Formula & Symmetry & System & Functional & Remark & Result \\
\hline
NaAsF$_4$ & R$\bar{3}$m & - & PET-MAD-S 1.6 (machine-learned potential) & - & elastic constant C44 34.18 GPa \\
Pt$_3$IrSi$_4$ & Cm & [001] axis strained uniaxially by -0.5% & DFT (PBEsol) & - & volume 14.6 Å³ per atom \\
PtNi$_6$Al & P4/mmm & - & revTPSS & - & net magnetic moment 0.29 μB per atom \\
MgLaLuO$_4$ & I4mm & under 12 GPa & HSE06@PBE & - & theoretical band gap 4.56 eV \\
FeSnS$_3$ & R3m & - & vdW-DF-C09 & not the ground state & volume 18.4 Å³ per atom \\
HfZrTi2Si8 & C222 & - & DFT (PBEsol) & - & lattice constant a 4.912 Å; lattice constant b 8.721 Å; lattice constant c 8.404 Å; density 5.443 g/cm³; mean distance to the nearest neighbour 2.585 Å; shortest distance from Ti to its first shell of neighbours 2.609 Å \\
V2TaMoO8 & Cmmm & -0.75% uniaxial strain along [100] & DFT (PBE) & - & lattice constant a 6.557 Å; lattice constant b 6.712 Å; lattice constant c 5.965 Å; density 6.411 g/cm³; mean distance to the nearest neighbour 1.979 Å; shortest distance from Mo to its first shell of neighbours 1.959 Å \\
TaNbC$_2$ & P$\bar{6}$ & - & PET-OMat-S (machine-learned potential) & - & lowest optical phonon at the zone centre (negative if imaginary) 115.1 cm⁻¹ \\
Nb$_2$Se$_3$S & - & two-dimensional crystal, biaxial strain ε$_∥$ = +1.5% & r2SCAN meta-GGA & - & theoretical band gap 0.00 eV \\
Y3ScIn2N6 & Pmmm & +1% biaxial strain in the (001) plane & DFT (PBEsol) & - & energy relative to the unstrained cell 2.913 meV/atom; mean in-plane stress, positive in tension 3.664 GPa \\
TiWIn6 & C2/m & - & DFT (PBE) & - & density of states within about 0.2 eV of the Fermi level 0.571 states/eV per atom \\
InGaAsSb & Pmm2 & -1.5% biaxial strain parallel to (010) & SCAN & - & volume 27.9 Å³ per atom \\